Computed values

Q: What does r²SCANh give for Al7SbTe16O44 in P1?
A: The computed least direct gap is 3.46 eV and the density is 5.15 g/cm³.

Task: estimate the PBEsol result for tetragonal BaNb7O9 (barium niobium oxide) in P4/mmm.
Answer: density 7.18 g/cm³, energy above competing phases -4 meV/atom and states at Fermi level 0.28 per eV per atom

Task: estimate the r²SCAN result for the (10-14) surface plane of rhombohedral Er2CO in R-3m (remark: on (10−14), next to C and Er).
Answer: energy of H2's fragments side by side in r2SCAN -1.15 eV

Task: estimate the r²SCAN result for monoclinic CdZn2O3 (cadmium zinc oxide) in Cc (remark: no self-trapped carrier was found).
Answer: hole self-trapping energy 0.00 eV